{"compound": "Si7C", "space_group": "I-42m", "system": "5 GPa", "method": "vdW-DF2", "volume per atom [A^3/atom]": 17.3}